ordered In$_{0.5}$Ga$_{0.5}$Se (space group No. 12) by SCAN+rVV10 → hole eff. mass (directional harmonic avg.) 0.283 mₑ
B$_{6}$C (space group No. 166), zinc replacing boron (next to 1 C), 1 in 48 by PBEsol (remark: doubtful: the cell isn't fully relaxed) → density of states within about 0.4 eV of the Fermi energy 0.141 states/eV per atom
Sr$_{3}$Ta$_{2}$TiO$_{9}$ (space group No. 164), neutral titanium antisite on the strontium site (site 2 of 2), 45-atom cell by PBEsol → density of states within about 0.4 eV of the Fermi energy 0.267 states/eV per atom
LaZnSi (space group No. 187), silver replacing zinc, 1 in 8 by PET-OMAD-S (machine-learned potential) → substitutional energy 0.13 eV
CaAg$_{2}$SnS$_{4}$ (space group No. 121) by r²SCAN → calculated largest gap near E$_{F}$ 1.439 eV, calculated E$_{LUMO}$ − E$_{HOMO}$ 1.439 eV
K$_{2}$MnSe$_{2}$ (space group No. 72), zinc replacing manganese, 1 in 6 by r2SCAN+rVV10 (remark: not the ground state) → net spin magnetic moment per cell 25 μ_B, highest spin moment of any atom 4.413 μ_B
Ni$_{3}$InSn$_{2}$ (space group No. 191), neutral indium vacancy, 36-atom cell by optB88-vdW → density of states within about 0.4 eV of the Fermi energy 0.491 states/eV per atom
Rb$_{2}$Te$_{5}$ (space group No. 12) by HSE06 → calculated direct gap E$_{g}$,dir 1.337 eV
Sc$_{2}$Ni$_{6}$Si (space group No. 164), (0001) face, 15.9 Å film by PBEsol → density of states within about 0.2 eV of the Fermi energy 0.482 states/eV per atom
ordered Mg$_{0.4}$Zn$_{0.6}$S$_{0.6}$Te$_{0.4}$ (space group No. 160), (11-20) face, 4.1 Å film by PBEsol → surface formation energy 0.34 J m⁻²
Ag$_{2}$HgBr$_{2}$I$_{2}$ (space group No. 5), copper replacing silver (site 1 of 2), 1 in 10 by LDA → substitutional energy 0.05 eV
CaHfIr (space group No. 129), (1 0 0) face, 9.0 Å film by PBEsol → density of states within about 0.2 eV of the Fermi energy 0.925 states/eV per atom
LaCoSb$_{2}$ (space group No. 129) by PET-OMat-S (machine-learned potential) → ΔE$_{f}$ -0.67 eV per atom
Mg$_{2}$CdS$_{3}$ (space group No. 43), (0 1 0) face, 18.1 Å film by PBEsol → electron affinity χ 3.88 eV
MoAl$_{4}$ (space group No. 87), (1 1 0) face, 9.3 Å film by HISS → calculated band gap 0.00 eV
thortveitite-type Ca$_{2}$As$_{2}$O$_{7}$ (space group No. 12), (1 1 0) face, 16.6 Å film by HSE06 (remark: doubtful: the cells may differ in a second way, such as a distortion that only some of them made, so their differences needn't come from the stated change) → E$_{vac}$ − E$_{VBM}$ 7.77 eV